In₃Sn (Pm-3m) by WC (remark: doubtful) -> DOS near EF (about ±0.2 eV) 0.432 states/eV per atom
Cs₂K₂SSe (P4mm) by PBEsol (remark: doubtful) -> directionally averaged hole effective mass (harmonic mean) 1.919 m₀
Ba₂F₆Pb (Immm) by optB88-vdW (remark: doubtful: it includes the strain energy of another functional's geometry) -> ΔHf -3.6 eV/atom
Cu2SiS2Se (Imm2) by r2SCAN (remark: without LO-TO splitting) -> ω_max(Γ) 542 cm^-1